First-principles data

## orthorhombic-phase (100) Hf0.5Zr0.5O2 on top of a-SiO2, Zr atom (bonded to 6 O at 2.04 to 2.30 Å and 1 Si at 2.76 Å; 2.1 Å from the defect's centre; 1.3 Å into the orthorhombic Hf0.5Zr0.5O2 from the interface) at an O vacancy (charge -2; 0.4 Å into the orthorhombic Hf0.5Zr0.5O2 from the interface) in a stack
HSE06 ΔSCF results
remark: atoms' shifts narrowly missed their lab check; one small model of the interface; the alloy is an ordered stand-in
Zr 3d chemical shift relative to the same atom in the absence of the defect: -2.11 eV